{"formula": "Ni3Si", "sg": "Pm-3m", "case": "B trapped at a vacancy of Si, B next to 12 Ni, including the vacancy's formation, B taken from B2H6 with release of H2, removed Si referred to the pure element", "xc": "r2SCAN+rVV10 on rescaled r2SCAN geometries", "remark": "not checked against measurements", "solution energy (without zero-point energy) [eV]": 2.52, "solution energy (with zero-point energy from r2SCAN) [eV]": 2.11}
{"formula": "molybdenum disilicide (MoSi₂)", "sg": "I4/mmm, No. 139", "case": "Ta at an interstitial site (Taᵢ)", "xc": "PBEsol on r2SCAN geometries", "remark": "not checked against measurements; may not be converged with the cell's size; it pushes an atom of Mo off its site", "solution energy (against bulk Ta) [eV]": 7.44}
{"formula": "an extra Cs atom in organosilicate glass (SiCOH) with CH2 as a quarter of its bridges", "case": "charge +1, Fermi level at mid-gap, mean over cells' lowest sites", "xc": "r²SCAN", "remark": "not checked against measurements; the glass is a bond-switching model", "solution energy (against bulk Cs) [eV]": -1.80, "solution energy (against a free Cs atom) [eV]": -2.48}
{"formula": "non-crystalline SiO₂ with 1 mol of OH per 6 mol of Si (simulation cell Si₃₆O₇₅H₆)", "case": "one Xe atom, energetically preferred site in one glass model, centered 3.08 Å from the nearest atom of the unperturbed network, closest approach Xe–O at 3.21 Å", "xc": "rev-vdW-DF2 on r2SCAN+rVV10 geometries", "remark": "not checked against measurements; the glass is a bond-switching model", "solution energy (from the free gas, negative if bound) [eV]": 0.01}
{"formula": "AlN (amorphous)", "case": "one Kr atom, energetically preferred site in one glass model, centered 0.85 Å from the nearest atom of the unperturbed network, closest approach Kr–Al at 2.40 Å", "xc": "PBE0-D3(BJ) on r2SCAN+rVV10 geometries", "remark": "not checked against measurements; a learned potential made the glass; bonds of the glass change", "solution energy (from the free gas, negative if bound) [eV]": 3.81}
{"formula": "nickel monoaluminide (NiAl)", "sg": "Pm3̄m, No. 221", "case": "Ag on the Al site (AgAl)", "xc": "PBEsol on r2SCAN geometries", "remark": "not checked against measurements", "solution energy (against bulk Ag and bulk Al) [eV]": 1.69}
{"formula": "CoSi2", "sg": "Fm-3m", "case": "Sn on Co's site, rich limits set by the pure elements or spontaneous vacancies, ignoring other compounds", "xc": "RPBE on r2SCAN geometries", "remark": "not checked against measurements", "solution energy (Co-rich, Sn from bulk Sn) [eV]": 3.82, "solution energy (Si-rich, Sn from bulk Sn) [eV]": 2.58}
{"formula": "interstitial Ga in a-SiN:H with 20 at.% H", "case": "charge state +2, E_F at midgap, averaged over the lowest-energy site of each cell", "xc": "HSE06 on r2SCAN geometries", "remark": "not checked against measurements; the glass is a bond-switching model; charge or spin leaves the guest in some cells; the guest binds to a flaw of the glass in some cells", "solution energy (against a free Ga atom) [eV]": 0.36}
{"formula": "titanium silicon carbide (Ti₃SiC₂)", "sg": "P6₃/mmc, No. 194", "case": "Al on the Si site (AlSi)", "xc": "RPBE on r2SCAN geometries", "remark": "not checked against measurements", "solution energy (against bulk Al and bulk Si) [eV]": 0.27}
{"formula": "Zn interstitial in a-Ti₃₇Al₂₇C₃₆", "case": "starting positions at the largest voids, after relaxation, mean over sites", "xc": "RPBE on r2SCAN geometries", "remark": "not checked against measurements; a learned potential made the glass; the glass settled further at some sites", "solution energy (against bulk Zn) [eV]": 0.50}
{"formula": "K interstitial in a-MgSiO₃", "case": "charge state +1, E_F at midgap, averaged over the lowest-energy site of each cell", "xc": "DD-PBE0 on r2SCAN geometries", "remark": "not checked against measurements; a learned potential made the glass; the glass settled further in some cells", "solution energy (against a free K atom) [eV]": -3.46}
{"formula": "titanium diboride (TiB₂)", "sg": "P6/mmm, No. 191", "case": "Ag on the Ti site (AgTi)", "xc": "RPBE on r2SCAN geometries", "remark": "not checked against measurements; may not be converged with the cell's size", "solution energy (against bulk Ag and bulk Ti) [eV]": 6.59}